First-principles data

We ran r2SCAN-L on ZrTiPd$_{2}$Si$_{2}$ in R3m, no. 160 and found that its m$_{h}$* (harmonic average over directions) is 0.738 m₀ and its optical transition energy (median) is 2.602 eV.
We ran LDA on C$_{18}$H$_{16}$Cl$_{2}$N$_{4}$Pd in P$\bar{1}$, no. 2 (at 2 GPa) (remark: doubtful) and found that its m$_{h}$* (harmonic average over directions) is 4.802 m₀.
We ran mTASK on NaMg$_{2}$AlSeS$_{3}$ in Cm, no. 8 (-2% biaxial strain in the (010) plane) and found that its m$_{h}$* (harmonic average over directions) is 2.199 m₀.
We ran r2SCAN+D3(BJ) on ZrSnS2Se2 in P3m1 (+1.2% biaxial strain in the (0001) plane) and found that its m$_{h}$* (harmonic average over directions) is 0.723 m₀, its elastic strain energy is 3.131 meV per atom and its direction-averaged in-plane stress σ$_{ip}$ (positive for tension) is 1.732 GPa.